First-principles data

hexagonal CsPbCO3F in P-6m2, #187 was studied in r2SCAN, where its density equals 5.50 g/cm³.

tetragonal Bi4InAg3Sr2 in P-4m2, #115 was studied in r2SCAN+rVV10 (remark: elastically unstable), where its density equals 8.19 g/cm³.

Within r2SCAN, orthorhombic Si2CN4 in Aea2, #41 (remark: elastically unstable) is found to have a density of 2.23 g/cm³.

Fe4BaAs12 skutterudite was studied in r2SCAN, where its density equals 7.07 g/cm³.